When the (110) surface of Sc5Co4Cu [P4/mmm] (4.3 Å film) is calculated with r²SCAN+rVV10, the γ_surf is 1.81 J/m^2. We ran r²SCAN+rVV10 on a (110)-oriented tetragonal Mg5Rh4Pd surface [P4/mmm, #123] (8.8-Å-thick slab) (remark: doubtful: it includes the strain energy of another functional's geometry) and found that its γ_surf is 1.83 J/m^2. We ran optB88-vdW on a (110)-oriented β-RbCuC2 surface (12.6-Å-thick slab) (remark: doubtful: it includes the strain energy of another functional's geometry) and found that its γ_surf is 0.27 J/m^2. When a (001)-oriented tetragonal Ta6Mo surface [I4/mmm, #139] (11.5-Å-thick slab) is calculated with optPBE-vdW (remark: doubtful: it includes the strain energy of another functional's geometry), the γ_surf is 2.71 J/m^2. We ran PET-OMat-S (machine-learned potential) on the (010) surface of Ba2PtSi [Amm2] (5.0 Å film) and found that its γ_surf is 0.31 J/m^2. When the (110) surface of Pb2Sn4S3Se3 [P2/m] (3.6 Å film) is calculated with r²SCAN+rVV10, the γ_surf is 0.52 J/m^2. When the (100) surface of BaZn2Al5 [Immm] (10.6 Å film) is calculated with r2SCAN meta-GGA, the γ_surf is 0.69 J/m^2. When a (100)-oriented orthorhombic Ni3Cu2Ga surface [Cmmm, #65] (7.3-Å-thick slab) is calculated with DFT (PBEsol), the γ_surf is 2.14 J/m^2. When a (010)-oriented monoclinic Ta3Nb2VC6 surface [C2/m, #12] (9.3-Å-thick slab) is calculated with DFT (PBEsol), the γ_surf is 3.52 J/m^2. When the (100) surface of HgZn4Te5 [Imm2] (8.7 Å film) is calculated with Stillinger-Weber (force field), the γ_surf is 0.65 J/m^2. We ran HSE03+SOC on a (100)-oriented tetragonal LaRuGe3 surface [I4mm, #107] (4.4-Å-thick slab) (remark: doubtful: it includes the strain energy of another functional's geometry) and found that its γ_surf is 1.23 J/m^2. We ran HSE06 hybrid DFT on a (001)-oriented tetragonal LiUN2 surface [I4_1/amd, #141] (16.5-Å-thick slab) (remark: doubtful: it includes the strain energy of another functional's geometry) and found that its γ_surf is 0.78 J/m^2. When a (110)-oriented orthorhombic MgLa2O4 surface [Cmce, #64] (12.5-Å-thick slab) is calculated with HSE06 hybrid DFT, the γ_surf is 1.28 J/m^2. We ran PET-OMAD-S (machine-learned potential) on a (001)-oriented monoclinic Ag2SO3 surface [P2_1/c, #14] (14.1-Å-thick slab) and found that its γ_surf is 0.28 J/m^2. We ran r2SCAN meta-GGA on a (100)-oriented tetragonal Sc4SiPS2 surface [I-4m2, #119] (5.2-Å-thick slab) and found that its γ_surf is 0.80 J/m^2. When a (110)-oriented cubic K3CrH6 surface [Fm-3m, #225] (11.9-Å-thick slab) is calculated with BLYP (remark: doubtful: it includes the strain energy of another functional's geometry), the γ_surf is 0.33 J/m^2. We ran AM05 on a (10-10)-oriented hexagonal YRh2Sn surface [P6_3/mmc, #194] (3.8-Å-thick slab) (remark: doubtful: it includes the strain energy of another functional's geometry) and found that its γ_surf is 1.84 J/m^2. When a (11-20)-oriented rhombohedral SrMg2Pt surface [R3m, #160] (6.9-Å-thick slab) is calculated with DFT (PBEsol), the γ_surf is 0.76 J/m^2. We ran DFT (PBEsol) on a (100)-oriented tetragonal SrCuIn3 surface [I4mm, #107] (9.0-Å-thick slab) and found that its γ_surf is 0.81 J/m^2. When a (100)-oriented tetragonal MgScHf surface [P4/nmm, #129] (11.1-Å-thick slab) is calculated with PET-OMat-S (machine-learned potential), the γ_surf is 1.23 J/m^2. We ran BLYP on a (100)-oriented tetragonal CuZrP2 surface [P4/nmm, #129] (5.3-Å-thick slab) (remark: doubtful: it includes the strain energy of another functional's geometry) and found that its γ_surf is 1.06 J/m^2. When a (100)-oriented tetragonal PuOF surface [P4/nmm, #129] (3.9-Å-thick slab) is calculated with DFT (PBEsol), the γ_surf is 0.79 J/m^2. When the (010) surface of CuMoO4-III [P-1] (4.8 Å film) is calculated with r2SCAN meta-GGA (remark: not the ground state), the γ_surf is 0.44 J/m^2. We ran DFT-LDA on a (10-10)-oriented trigonal Ga3As2Sb surface [P31m, #157] (12.3-Å-thick slab) (remark: doubtful: it includes the strain energy of another functional's geometry) and found that its γ_surf is 0.61 J/m^2.